First-principles data

We ran PBEsol on tetragonal ordered GaTe0.5S0.5 [P4/mmm, No. 123] and found that its mean density of states in a window of roughly ±0.2 eV centred on EF is 0.317 states/eV per atom and its average band velocity magnitude at EF is 9.456 10⁵ m/s.
When rhombohedral ordered GaP0.5Sb0.5 [R3m, No. 160] is calculated with LDA, the mean density of states in a window of roughly ±0.2 eV centred on EF is 0.044 states/eV per atom.
When NiSe [P42/mmc] (+3% uniaxial strain along [001], other dimensions held) is calculated with PBEsol (remark: doubtful: the average over energy may be far from the value at the Fermi level itself, and can even change the other way), the mean density of states in a window of roughly ±0.2 eV centred on EF is 0.708 states/eV per atom.
We ran RPBE on rhombohedral Ag5Ge2 [R-3m, No. 166] ((10-10) in-plane biaxial strain of -0.5%) and found that its mean density of states in a window of roughly ±0.2 eV centred on EF is 0.312 states/eV per atom.
We ran PBE on orthorhombic BiGaNi2 [Pmn21, No. 31] ((001) in-plane biaxial strain of -0.8%) and found that its mean density of states in a window of roughly ±0.2 eV centred on EF is 0.584 states/eV per atom, its E_strain is 0.662 meV atom⁻¹ and its average in-plane normal stress (+ tensile, − compressive) is -0.725 GPa.
When tetragonal Al2RhTi [I4/mmm, No. 139] is calculated with PBE, the mean density of states in a window of roughly ±0.2 eV centred on EF is 0.849 states/eV per atom, the average band velocity magnitude at EF is 2.251 10⁵ m/s, the degree of spin polarisation around EF is 78.94 % and the highest spin magnetic moment among all atomic sites is 0.855 μ_B.
We ran PBEsol on a nanosheet of WTaSe4 (uniaxial ε = +4.8% along the shortest lattice translation) and found that its mean density of states in a window of roughly ±0.2 eV centred on EF is 0.470 states/eV per atom.
We ran revTPSS on tetragonal TiNb2N3 [I4/mmm, No. 139] and found that its mean density of states in a window of roughly ±0.2 eV centred on EF is 0.455 states/eV per atom.
When Mn3IrN [Pm-3m] (+1% biaxial strain in the (001) plane) is calculated with revPBE (remark: doubtful), the mean density of states in a window of roughly ±0.2 eV centred on EF is 1.293 states/eV per atom.
We ran PBE+D3(BJ) on hexagonal Bi2In2YAs [P-6m2, No. 187] and found that its mean density of states in a window of roughly ±0.2 eV centred on EF is 0.066 states/eV per atom.
When monoclinic C7Sn [Cm, No. 8] is calculated with LDA, the mean density of states in a window of roughly ±0.2 eV centred on EF is 0.223 states/eV per atom.
In the lab, MnS (α, Fm-3m) shows an ordered moment of 5 μB (for Mn, low temperature, neutron diffraction). When hexagonal MnS [P63/mmc, No. 194] is calculated with PBE (remark: not the ground state), the mean density of states in a window of roughly ±0.2 eV centred on EF is 0.755 states/eV per atom, the degree of spin polarisation around EF is -19.23 % and the highest spin magnetic moment among all atomic sites is 2.181 μ_B.
We ran PBEsol on NiAl2 [I4/mmm] (+1% biaxial strain in the (001) plane, other dimensions held) and found that its mean density of states in a window of roughly ±0.2 eV centred on EF is 0.264 states/eV per atom, its average band velocity magnitude at EF is 8.055 10⁵ m/s, its E_strain is 2.040 meV atom⁻¹ and its average in-plane normal stress (+ tensile, − compressive) is 2.594 GPa.
When cubic GaCr3O [Pm-3m, No. 221] (under an applied pressure of 15 GPa) is calculated with vdW-DF-cx, the mean density of states in a window of roughly ±0.2 eV centred on EF is 0.856 states/eV per atom.
We ran r2SCAN+SOC on trigonal Pb3SiGe4 [P3m1, No. 156] and found that its mean density of states in a window of roughly ±0.2 eV centred on EF is 0.318 states/eV per atom.
When HfNbCN [P-6m2] is calculated with r2SCAN, the mean density of states in a window of roughly ±0.2 eV centred on EF is 0.376 states/eV per atom and the average band velocity magnitude at EF is 6.231 10⁵ m/s.